Computed values

We ran HSE06-D3(BJ)//r2SCAN+rVV10 on the reaction O-H* + Mo(MeCp)(CO)2(NO) → O-Mo(CO)2(NO)* + MeCpH (Mo(MeCp)(CO)2(NO) = dicarbonyl(methylcyclopentadienyl)(nitrosyl)molybdenum) at a full inhibitor layer of acetic acid (bound by AcOH + OH* → C2H3O2* + H2O; 5.4 per nm²) on amorphous Al2O3 surface with an OH density of 7.2 nm⁻² (1.11 nm² surface unit cell) (remark: not checked against measurements; one patch of a glass that a learned potential made; the reference layer relaxed to a lower form; the slab has a lower form) and found that its transition-state energy (relative to the separated reactants) is 2.64 eV, its activation barrier (from the adsorbed state) is 3.29 eV, its shift of the transition-state energy by the inhibitor (inhibited less uninhibited surface, each at its best site) is 2.43 eV, its reaction energy (from the separated reactants to the adsorbed products) is 2.04 eV and its reaction energy (from the separated reactants to the separated products) is 2.27 eV. When the reaction MoO2Cl2 → MoO2Cl* + Cl* at a full inhibitor layer of bis(dimethylamino)dimethylsilane (bound by SiMe2(NMe2)2 → SiC6H17N2* + ½ H2; 2.0 per nm²) on clean molybdenum (110) surface (1.54 nm² surface unit cell) is calculated with rev-vdW-DF2//r2SCAN+rVV10 (remark: not checked against measurements; the inhibitors move aside, over an unknown barrier; the top may be a constrained point on the way into the layer), the transition-state energy (relative to the separated reactants) is -0.93 eV. We ran r2SCAN+rVV10 on the reaction O-H* + HfCp(NMe2)3 → O-Hf(C5H5)(NMe2)2* + HNMe2 (HfCp(NMe2)3 = (cyclopentadienyl)tris(dimethylamido)hafnium) at a full inhibitor layer of butylamine (bound by BuNH2 + OH* → C4H10N* + H2O; 4.2 per nm²) on amorphous HfO2 surface with an OH density of 6.7 nm⁻² (1.19 nm² surface unit cell) (remark: not checked against measurements; a higher saddle may lie on the way; from a constrained structure, not a true saddle; one patch of a glass that a learned potential made; the true top may be higher) and found that its transition-state energy (relative to the separated reactants) is 2.25 eV, its activation barrier (from the adsorbed state) is 3.09 eV and its shift of the transition-state energy by the inhibitor (inhibited less uninhibited surface, each at its best site) is 3.98 eV. When the reaction O-[C3H9Si]* + AlEt3 → O-AlEt2* + [C3H9Si]Et (AlEt3 = triethylaluminium) at a full inhibitor layer of (dimethylamino)trimethylsilane (bound by SiMe3(NMe2) + H* → SiC3H9* + C2H7N; 0.7 per nm²) on methylated amorphous SiO2 (a model of SiOCH), with 2.8 Si-CH3 and 1.4 OH per nm² (1.45 nm² cell) is calculated with r2SCAN+rVV10 (remark: not checked against measurements; one patch of a glass that a learned potential made; the slab may have a lower form), the transition-state energy (relative to the separated reactants) is 0.76 eV, the activation barrier (from the adsorbed state) is 1.59 eV, the reaction energy (from the separated reactants to the adsorbed products) is -1.05 eV and the reaction energy (from the separated reactants to the separated products) is -0.68 eV. When the reaction HfCp(NMe2)3 → Hf(C5H5)(NMe2)2* + NMe2* (HfCp(NMe2)3 = (cyclopentadienyl)tris(dimethylamido)hafnium) at a full inhibitor layer of butylphosphonic acid (bound by BuPO3H2 → PC4H10O3* + ½ H2; 5.4 per nm²) on clean tungsten (110) surface (1.48 nm² surface unit cell) is calculated with optB88-vdW//r2SCAN+rVV10 (remark: not checked against measurements; a surface atom is drawn up, over an unknown barrier; from a constrained structure, not a true saddle), the transition-state energy (relative to the separated reactants) is 8.83 eV, the activation barrier (from the adsorbed state) is 9.74 eV and the shift of the transition-state energy by the inhibitor (inhibited less uninhibited surface, each at its best site) is 11.06 eV. When the reaction Mo(MeCp)(CO)2(NO) → O* + C8H7MoNO2* (Mo(MeCp)(CO)2(NO) = dicarbonyl(methylcyclopentadienyl)(nitrosyl)molybdenum) at a full inhibitor layer of bis(dimethylamino)dimethylsilane (bound by SiMe2(NMe2)2 → SiC4H12N* + C2H6N*; 1.1 per nm²), less one molecule per cell, on clean (100)-oriented TiN surface (1.78 nm² surface unit cell) is calculated with r2SCAN+rVV10 (remark: not checked against measurements; an unconfirmed saddle; its electronic state is in doubt), the transition-state energy (relative to the separated reactants) is -2.62 eV, the activation barrier (from the adsorbed state) is 0.45 eV and the shift of the transition-state energy by the inhibitor (inhibited less uninhibited surface, each at its best site) is -0.11 eV. When the reaction Ru(tmm)(CO)3 → C7H5O3Ru* + H* (by C-H scission; Ru(tmm)(CO)3 = tricarbonyl(trimethylenemethane)ruthenium) at a full inhibitor layer of aniline (bound by aniline → C6H6N* + ½ H2; 2.0 per nm²) on bare Co(0001) (1.47 nm² cell) is calculated with r2SCAN+rVV10 (remark: not checked against measurements; the inhibitors move aside, over an unknown barrier; the top may be a constrained point on the way into the layer), the transition-state energy (relative to the separated reactants) is 0.01 eV and the shift of the transition-state energy by the inhibitor (inhibited less uninhibited surface, each at its best site) is 2.39 eV. We ran r2SCAN+rVV10 on the reaction [C6H5S]* + RuO4 → [C6H5S]ORuO3* at a full inhibitor layer of benzenethiol (bound by PhSH → C6H5S* + ½ H2; 5.4 per nm²), less one molecule per cell, on bare Cu(111) (1.48 nm² cell) (remark: not checked against measurements; the top may be a constrained point on the way into the layer) and found that its transition-state energy (relative to the separated reactants) is -0.26 eV. We ran HSE06-D3(BJ)//r2SCAN+rVV10 on the reaction [C2H3O2]* + Ru(dmbd)(CO)3 → [C2H3O2]Ru(dmbd)(CO)2* + CO (Ru(dmbd)(CO)3 = tricarbonyl(2,3-dimethylbutadiene)ruthenium) at a full inhibitor layer of acetic acid (bound by AcOH + NH2* → C2H3O2* + NH3; 4.3 per nm²) on a-Si3N4 slab terminated by NH2 (4.3 nm⁻²) and NH (4.3 nm⁻²) (1.16 nm² surface unit cell) (remark: not checked against measurements; from a constrained structure, not a true saddle; its edge-sharing tetrahedra may be unusually reactive; one patch of a glass that a learned potential made; the slab has a lower form; the true top may be higher) and found that its transition-state energy (relative to the separated reactants) is 1.29 eV and its activation barrier (from the adsorbed state) is 2.00 eV. When the reaction B-N + H2 → B-H + H-N of one molecule with one B-N bond in amorphous SiBCN with 8% H (modelled as Si28B24N54C8H10) (at one 1.44 Å bond picked for a low product, with the attacked B bonded to 2 N and 1 C, and the leaving N to 1 H and 2 B at angles of 104° and 114° to the bond) is calculated with r2SCAN+rVV10 (remark: barely checked against measurements; the glass is a bond-switching model; this glass's gap and easiest reactions may be those of defects; probably about 0.2 eV too low, to judge by coupled cluster on molecules; a higher saddle may lie on the way), the transition-state energy (relative to the free gas and the empty glass) is 1.49 eV and the activation barrier (from the molecule's lowest state beside the bond) is 1.44 eV. When the reaction Ru(chd)(CO)3 → Ru(chd)(CO)2* + CO* (Ru(chd)(CO)3 = tricarbonyl(1,3-cyclohexadiene)ruthenium) at a full inhibitor layer of acetic acid (bound by AcOH → C2H3O2* + ½ H2; 7.6 per nm²) on clean ruthenium (0001) surface (1.57 nm² surface unit cell) is calculated with rev-vdW-DF2//r2SCAN+rVV10 (remark: not checked against measurements; a surface atom is drawn up, over an unknown barrier; the inhibitors move aside, over an unknown barrier; the top may be a constrained point on the way into the layer), the transition-state energy (relative to the separated reactants) is 3.75 eV and the shift of the transition-state energy by the inhibitor (inhibited less uninhibited surface, each at its best site) is 7.18 eV. We ran r2SCAN+rVV10 on the reaction Si-O + H2O → Si-OH + H-O of one molecule with one Si-O bond in borophosphosilicate glass (BPSG) with 3 B and 2 P atoms per 14 Si atoms (Si28B6P4O75 cell) (for one representative 1.62 Å Si–O bond, attacked Si coordinated by 4 O, leaving O by 2 Si, Si–O–Si angle 143°) (remark: barely checked against measurements; the glass is a bond-switching model; probably about 0.2 eV too low, to judge by coupled cluster on molecules) and found that its transition-state energy (relative to the free gas and the empty glass) is 1.30 eV and its activation barrier (from the molecule's lowest state beside the bond) is 1.64 eV.